Calculated properties

Task: estimate the transition-state theory on rev-vdW-DF2//r2SCAN+rVV10 result for the etch step (*Si)2(*SiF)SiF + HF(g) → (*Si)2SiF2 + *SiHF (HF breaking the Si-Si dimer bond) on Si(100)-(2×1), with one F on each dimer atom (1.18 nm² cell) (remark: r2SCAN+rVV10 missed its lab check on barriers).
Answer: log10 of the reaction rate per free site (s⁻¹) from the gas at 1 Torr and 25 °C -15.2, log10 of the reaction rate per free site (s⁻¹) from the gas at 1 Torr and 250 °C -7.3, log10 of the reaction rate per free site (s⁻¹) from the gas at 1 Torr and 600 °C -3.0, common logarithm of the elementary-step rate constant in s⁻¹ at 25 °C, referenced to the adsorbed state -9.0 and common logarithm of the elementary-step rate constant in s⁻¹ at 250 °C, referenced to the adsorbed state 0.3